{"compound": "RbSbS2", "space_group": "C2/c", "method": "DFT (r2SCAN)", "total magnetic moment per atom [Bohr magnetons per atom]": 0.00}
{"compound": "tetragonal barium titanium tin oxide Ba2TiSnO6", "space_group": "P4/mmm, tetragonal", "method": "DFT (PBE)", "density ρ [g cm⁻³]": 6.48, "decomposition energy ΔEd (compound minus competing phases) [meV atom⁻¹]": 11, "atomisation energy per atom [eV/atom]": 5.72}
{"compound": "triclinic rubidium nickel gold oxide Rb5Ni2Au3O10", "space_group": "P1, triclinic", "method": "r2SCAN+U", "density ρ [g cm⁻³]": 4.92, "decomposition energy ΔEd (compound minus competing phases) [meV atom⁻¹]": 42}
{"compound": "Y2PS", "space_group": "R-3m", "method": "DFT (r2SCAN)", "enthalpy of formation [eV/atom]": -2.14}
{"compound": "monoclinic cadmium cobalt vanadium oxide CdCo4VO8", "space_group": "Cm, monoclinic", "method": "r2SCAN+U", "remark": "the magnetic order is undecided", "largest site-resolved magnetic moment [μ_B]": 2.48, "Js [T]": 0.08}
{"compound": "B2 CaO", "method": "r2SCAN0", "enthalpy of formation [eV/atom]": -2.73, "experiment": "CaO (Fm-3m): formation enthalpy -635.09 kJ/mol"}
{"compound": "rhombohedral Mo2Te3Se", "space_group": "R3m, rhombohedral", "system": "compare: mixture", "method": "PBE against the same mixture", "energy above the competing phase assemblage with the Perdew-Burke-Ernzerhof functional [meV atom⁻¹]": 7}
{"compound": "tetragonal Fe5GeTe2", "space_group": "I4/mmm, tetragonal", "method": "r2SCAN+rVV10", "largest site-resolved magnetic moment [μ_B]": 2.73, "Js [T]": 1.10, "unsigned degree of spin polarisation at EF [%]": 11, "lowest energy among non-FM spin configurations, referenced to FM [meV per magnetic atom]": 4}